First-principles data

compound	symmetry	method	remark	result
orthorhombic ZnCO3	Pnma	r²SCAN	-	avg. Bader vol. (Zn) 8.8 Å^3; avg. Bader vol. (C) 2.8 Å^3; avg. Bader vol. (O) 12.2 Å^3
orthorhombic C6H6NO5P	Fdd2	HSE	-	computed direct gap Eg^dir 4.72 eV; computed electronic band gap Eg with SOC included 4.71 eV
Y5Ru	C2/m	r²SCAN	-	11 component of the elastic stiffness tensor in Voigt notation 86.1 GPa; 12 component of the elastic stiffness tensor in Voigt notation 29.4 GPa; 13 component of the elastic stiffness tensor in Voigt notation 24.8 GPa; 22 component of the elastic stiffness tensor in Voigt notation 113 GPa; 23 component of the elastic stiffness tensor in Voigt notation 30.3 GPa; 33 component of the elastic stiffness tensor in Voigt notation 74.6 GPa
tetragonal MgAgAu2	I4/mmm	r²SCAN	-	E_f -0.36 eV per atom
hilgardite-3A (Ca2B5O9Cl·H2O)	P1	HSE	-	computed direct gap Eg^dir 7.15 eV; computed electronic band gap Eg with SOC included 7.06 eV
orthorhombic Ir5In6	Immm	r²SCAN	-	electron occupation of the 5d subshell per iridium atom 8.2; band center ε_5d − EF of occupied Ir states -2.73 eV; electron occupation of the 5s subshell per indium atom 1.0; band center ε_5s − EF of occupied In states -7.04 eV; electron occupation of the 5p subshell per indium atom 2.1; band center ε_5p − EF of occupied In states -4.45 eV
MgHfIr2	P4/mmm	r²SCAN	-	electron occupation of the 5d subshell per hafnium atom 3.0; band center ε_5d − EF of occupied Hf states -3.79 eV; electron occupation of the 5d subshell per iridium atom 8.2; band center ε_5d − EF of occupied Ir states -3.26 eV
orthorhombic DyPN2	Pmmn	HSE	4f levels left out	computed E_gap 1.72 eV
C36H30N4	P-1	r²SCAN+rVV10	-	m*h,a 9.6 m₀
triclinic Li2La3CmSb2O12	P1	r²SCAN	-	electron effective mass at 7° from the normal to the ac plane 1.4 m₀; me* at 18° from c 1.8 m₀; electron eff. mass (19° off the (100) normal) 2.1 m₀
monoclinic PbTcO4I	C2/m	r²SCAN+rVV10	-	I-site Vzz -23.5 ×10²¹ V/m²; I-site field-gradient asymmetry parameter 0.73; I quadrupolar coupling constant CQ (absolute value) 392 MHz; frequency of the uppermost I NQR line 108 MHz
orthorhombic Ba2SrAl2Ge2	Immm	r²SCAN	-	CIELAB lightness L* 71; CIE 1976 a* coordinate 1; CIELAB yellow-blue coordinate b* -2; chroma C* 2